Simulation summary

V7SiAl4C4 [P-3m1], middle pair
functional: r2SCAN
closest separation of the Si atom pair: 3.953 angstrom